Calculated properties

With harmonic transition-state theory on r²SCAN+rVV10//rev-vdW-DF2, we obtain for the surface reaction BCl3_ads → BCl2_ads + Cl_ads on single-crystal Rh(100) (remark: the same calculation in rev-vdW-DF2 missed its lab check on barriers) a lg(k_fwd/s⁻¹) at 200 °C of 12.1, a lg(k_fwd/s⁻¹) at 300 °C of 12.3, a lg(k_fwd/s⁻¹) at 400 °C of 12.4, a 300 °C reverse rate constant per site at unit coverages, log10(k/s⁻¹) of 1.8 and a reactive sticking coefficient at 300 °C (log10) of 0.0.
Calculations on Ti on Si's site next to interstitial H in β-Si3N4 [P63/m] (net spin 0 μB at charge -1 and 1 μB at charge -2) with HISS (remark: from an extrapolated curve; such barriers missed their lab check, and real ones can be far lower) yield a classical electron-capture energy barrier from the crossing of the configuration-coordinate curves, initial charge -1 of 0.31 eV.
Calculations on the reaction HfCpCl3* + H* → HfCpCl2* + HCl* on Hf/N-terminated HfN(100) with rev-vdW-DF2 (remark: this method missed its lab check; freeing the products takes more than this barrier; only an estimate, as no saddle converged; a reactant or product has no intact minimum) yield a reaction barrier referenced to the separately adsorbed reactants of 2.65 eV.
Calculations on a surface Hf atom (bonded to 4 O, and to O of the adsorbate; 0.9 Å below the adsorbate-free surface's top heavy atom) beside reacted HCOOH (split into CHO2 (on Hf) and H (on O)) on clean monoclinic HfO2(001) slab (adsorbed at an areal density of 0.95/nm²) with HSE06 ΔSCF on r²SCAN+rVV10 geometries (remark: its lab check passed, but had no case like this; the surface is metastable, as it has a lower form; its calibration, in a metal, may not carry over; other products may be lower; less sure for a transition metal in a compound) yield a Hf 4f7/2 binding energy (referenced to the vacuum level of the adsorbate-free surface, calibrated to one measured line) of 22.25 eV.
With G0W0@ωB97X-D3(BJ)//ωB97X-D3(BJ), we obtain for gaseous GaMe2(OSiMe3) (name: dimethyl(trimethylsiloxo)gallium) (remark: not checked against measurements) a vertical ionization energy from occupied level 2 (counted from the HOMO, degenerate levels as one) of 10.1 eV, a vertical ionization energy from occupied level 3 (counted from the HOMO, degenerate levels as one) of 10.4 eV, a vertical ionization energy from occupied level 4 (counted from the HOMO, degenerate levels as one) of 11.7 eV, a vertical ionization energy from occupied level 5 (counted from the HOMO, degenerate levels as one) of 11.8 eV, a vertical ionization energy from occupied level 6 (counted from the HOMO, degenerate levels as one) of 12.1 eV and a vertical ionization energy from occupied level 7 (counted from the HOMO, degenerate levels as one) of 13.4 eV.
Calculations on an O atom (bonded to 3 In and 1 Zn; 3.70 Å from the defect) at an O vacancy (charge +2; the missing O was bonded to 3 In and 1 Zn; nearest metals Zn at 2.0 Å, In at 2.4 Å, In at 2.5 Å, In at 2.6 Å and In at 3.3 Å) in a-In-Zn-O (cation ratio In:Zn = 2:1) with LAK on r²SCAN geometries (remark: such values missed their lab check; a learned potential made the glass) yield a NQCC C_Q for ¹⁷O of 2.45 MHz.
With HSE06 ΔSCF, we obtain for an O atom (bonded to 2 Si at 1.60 to 1.61 Å with an angle of 130°; 5.0 Å from the defect's centre; 1.5 Å into the amorphous SiO2 from the interface) at an O vacancy (charge 0; 5.1 Å into the amorphous SiO2 from the interface) in a stack of layer of SiO2 on top of Si3N4 (remark: atoms' shifts narrowly missed their lab check; one small model of the interface) an O 1s binding energy shift relative to the average inside the defect-free amorphous SiO2 of -0.15 eV.
With HSE06-D3(BJ)//r²SCAN+rVV10, we obtain for the reaction Cd* + 2 F* + HCOOH(g) → Cd vacancy + CdF(HCOO)(g) + HF(g) at a top Cd atom (originally bonded to 7 F) on (111) surface of CdF2 (1.50 nm^2 surface supercell) (remark: r2SCAN+rVV10 missed its lab check on which materials etch) an energy of the overall reaction per atom removed of 3.88 eV.
With binary-encounter-Bethe (BEB) theory on Hartree-Fock orbitals with an ωB97M-V threshold, we obtain for gaseous Y(NH2)(NEtMe)2 (name: amidobis(ethylmethylamido)yttrium) (remark: not checked against measurements) a σ_ion (total, electron impact, 50 eV) of 26.4 Å², a σ_ion (total, electron impact, 70 eV) of 28.1 Å², a σ_ion (total, electron impact, 100 eV) of 27.4 Å², a σ_ion (total, electron impact, 200 eV) of 21.8 Å², a σ_ion (total, electron impact, 500 eV) of 12.8 Å² and a σ_ion (total, electron impact, 1000 eV) of 7.76 Å².
With r²SCAN, we obtain for an O atom (bonded to 1 In and 2 Ga; 2.77 Å from the defect) at an O vacancy holding two H (charge 0; as two H on metals; the missing O was bonded to 1 Ga and 2 Zn; nearest metals Ga at 1.9 Å, Zn at 1.9 Å, Zn at 2.1 Å, Zn at 3.1 Å and Ga at 3.3 Å) in amorphous multicomponent oxide with In, Ga and Zn cations in a mole ratio of 1:1:2 (remark: such values missed their lab check; a learned potential made the glass) a NQCC C_Q for ¹⁷O of 5.77 MHz and an asymmetry ηQ of the quadrupole coupling tensor of 0.07.
With harmonic transition-state theory on r²SCAN+rVV10//rev-vdW-DF2, we obtain for the Langmuir–Hinshelwood step Al(N(CH3)2)* + H* -> Al* + HN(CH3)2* over Al-terminated Ni2Al3(10-11) (remark: the same calculation in rev-vdW-DF2 missed its lab check on barriers; the saddle is only one stage's, and another may be higher; DFT didn't follow the whole path) a log10 k_fwd (s⁻¹ per site, unit coverages) at 200 °C of -3.8, a log10 k_fwd (s⁻¹ per site, unit coverages) at 300 °C of -0.7, a log10 k_fwd (s⁻¹ per site, unit coverages) at 400 °C of 1.5 and a 300 °C reverse rate constant per site at unit coverages, log10(k/s⁻¹) of 2.0.
With HISS, we obtain for oxygen at an interstitial site near the junction of orthorhombic-phase Hf0.5Zr0.5O2(100) and amorphous Al2O3 (4.7 Å into the orthorhombic Hf0.5Zr0.5O2 from interface 2, bonded to 1 Hf + 2 Zr at charge 0, bonded to 2 Hf + 2 Zr at charge -2, Fermi level at the VBM of orthorhombic Hf0.5Zr0.5O2, against O2 molecules) (remark: one site in one model; the defect moves or rebonds away from this site; its depth differs with its charge; not checked against measurements) a formation energy of the defect with charge q = -1 of 5.12 eV and a formation energy of the defect with charge q = -2 of 7.39 eV.
With r²SCAN+rVV10, we obtain for non-polar orthorhombic HfO2 (space group Pbcn) doped with 6.25 cat.% Sn (on a (111) polar-phase template at +2% epitaxial strain, in its own energetically favored orientation, one Hf30Sn2O64 quasirandom configuration) a cell volume per cation of 35.72 Å^3 and a half the trace of the in-plane stress tensor (tensile positive) of 0.5 GPa.
Calculations on cadmium substituting for aluminum (Cd_Al) in corundum (Al2O3) (charge 0, spin 1/2, about C1 symmetry, nucleus: O with 3 Al at 1.82 to 1.95 Å and 1 Cd at 2.23 Å, 2.67 Å from the atom with the most spin) with HSE06 (remark: the sign means little, as η is near 1) yield a quadrupolar coupling constant χ of oxygen-17 of 1.83 MHz and an asymmetry of the EFG tensor of 0.93.
With r²SCAN, we obtain for an O atom (bonded to 2 In and 2 Zn; 2.82 Å from the defect) at interstitial H (charge -1; as H on metal; nearest metals Zn at 1.7 Å, Zn at 1.8 Å, Zn at 2.8 Å, Zn at 3.1 Å and In at 3.5 Å) in amorphous In-Zn oxide (In:Zn = 1:1) (remark: such values missed their lab check; a learned potential made the glass; usually not the lowest form at this charge) a NQCC C_Q for ¹⁷O of 2.90 MHz and an asymmetry ηQ of the quadrupole coupling tensor of 0.28.
Calculations on an O atom (neighbours Ga at 1.81 Å (which has 4 O), Zn at 1.94 Å (4 O), In at 2.01 Å (5 O)) in amorphous multicomponent oxide with In, Ga and Zn cations in a mole ratio of 1:4:1 (quenched sample no. 3, free of defects, convolved with a 1 eV broadening function, energies calibrated on the observed peak of ZnO) with r²SCAN with a full core hole (remark: such values missed their lab check; a learned potential made the glass) yield an O K-edge XANES onset energy at σ = 0.25 Mb of 531.99 eV, a centroid energy of the O K-edge absorption spectrum between 528 and 548 eV of 538.78 eV, an O K-edge XAS peak position (1st of 2 peaks) of 535.9 eV and an O K-edge absorption peak energy (2nd of 2 peaks) of 538.4 eV.
Calculations on the reaction Ni(CO)4 → Ni(CO)3* + CO (neutral ligand's displacement) on OH-terminated α-cristobalite SiO2(101), 4.9 single SiOH/nm² (periodic surface cell, 1.63 nm²) with r²SCAN+rVV10 yield a Ni-O internuclear distance across the new bond in the optimized product structure of 2.16 Å.
Calculations on the recoil ejection of Br from the surface of clean Ge(100)-p(2×2) (buckled dimers) + 3.1 HBr/nm² (outermost Br atom with 1 Br-Ge bond to the surface, recoil along the outward surface normal, 1.28 nm² cell, 0 K) with r²SCAN+rVV10 on r²SCAN geometries (remark: the same calculation in r2SCAN missed its lab check on differences between elements' cohesive energies) yield an unrelaxed removal energy of neutral Br (all atoms fixed) of 3.40 eV.
Calculations on an O atom (bonded to 1 In and 3 Zn; 3.89 Å from the defect) at interstitial H (charge +1; as a hydroxyl; nearest metals Ga at 2.2 Å, Zn at 2.4 Å, Zn at 2.6 Å, Ga at 2.9 Å and In at 2.9 Å) in amorphous multicomponent oxide with In, Ga and Zn cations in a mole ratio of 2:1:3 with HSE06 on r²SCAN geometries (remark: such values missed their lab check; a learned potential made the glass) yield a NQCC C_Q for ¹⁷O of -2.00 MHz.
Calculations on the gas-phase insertion TiCpCl3 + SiF2 → Ti(SiClF2)CpCl2 with PW6B95-D3(BJ)//ωB97X-D3(BJ) (remark: the same calculation in ωB97M-V missed its lab check on transition metals' reaction enthalpies) yield a ΔH of reaction at 298 K of -107.5 kJ/mol.
Calculations on a Ni atom (bonded to 4 C, and to 3 Ru of the surface) of intact adsorbed NiCp2 on Ru(0001) with one hcp-bound O atom per four top-layer Ru atoms (2×2 periodicity) (adsorbed at an areal density of 0.99/nm²) with RPBE ΔSCF on r²SCAN+rVV10 geometries (remark: its lab check passed, but had no case like this; partly dissociated, with a bond stretched by over 18%; its calibration, in a metal, may not carry over; less sure for a transition metal in a compound) yield a Ni 2p3/2 BE (vs. EF, one-point calibration to experiment) of 851.79 eV.
With r²SCAN, we obtain for boron in an interstitial position (B_i) in hexagonal Ti2AlN [P6_3/mmc] (B at the most stable site, with 3 Al and 6 Ti neighbors, relative to α-rhombohedral boron) (remark: not checked against measurements) a solution energy E_sol excluding zero-point energy of 0.81 eV.
Calculations on the removal of one surface atom as WO2Br2(g) on initially bare monoclinic WO3(001), after replacing 5.5 O per nm² by 2 Br each (1.08 nm² cell) with r²SCAN+rVV10 (remark: not checked against measurements; a rebuilt layer, which a real surface needn't reach; an upper bound) yield an E_rem, lowest value among the sites found, any ligands sourced from the surface of 1.85 eV.
With r²SCAN, we obtain for the complex formed by titanium substituting for indium and silicon substituting for indium (Ti_In–Si_In) in bixbyite In2O3 [Ia-3] (charge +2, C1 symmetry, local vibrational mode: the 5th highest of 5 found about its light atoms) a fraction of the mode's kinetic energy on a nearby O atom (largest contribution among 3 such atoms) of 0.34, a normalized kinetic energy distribution (KED) weight in the mode for a neighboring O atom 1.69 Å away from the defect's Si of 0.14, a fraction of the mode's kinetic energy localized on the defect's Si atom of 0.11, a normalized kinetic energy distribution (KED) weight in the mode for a neighboring O atom 1.70 Å away from the defect's Si of 0.10, a squared amplitude of the normalised mass-weighted eigenvector on a nearby O atom (2nd largest value among 3 such atoms) of 0.08 and a fractional contribution of a nearby oxygen atom to the kinetic energy of the mode (3rd highest of 3 such contributions) of 0.06.